Calculated properties

Task: estimate the HISS result for substitutional gallium (Ga_Hf) near the interface in an amorphous HfO2-on-In3GaZn2O8 stack, both layers amorphous (1.9 Å into the amorphous HfO2 from interface 1, at a site bonded to 8 O) (remark: one site in one model; includes a wider rearrangement of the stack; involves a charge at which the stack's own anions bond to each other; not converged with the cell's size; the same calculation in HSE06 missed its lab check).
Answer: thermodynamic charge-state transition energy (+1/-1) measured from the valence band top of amorphous In3GaZn2O8 1.91 eV

Q: What does HISS give for N on O's site with added H near the interface of amorphous Al2O3 on amorphous In3GaZn2O8 (2.4 Å into the amorphous In3GaZn2O8 from interface 1) (remark: one site in one model; a metastable level in HSE06; the glass itself may hold the carrier; the passivant doesn't stay bonded at the defect; the same calculation in HSE06 missed its lab check)?
A: The thermodynamic charge-state transition energy (+1/0) measured from the valence band top of amorphous In3GaZn2O8 is 0.98 eV.